Formula  Space group  Functional  Imaginary dielectric function ε2 (interband only) at 3 eV  Imaginary dielectric function ε2 (interband only) at 5 eV
tetragonal Ba₂NiPdN  P4/mmm, #123  r²SCAN  8.6  3.9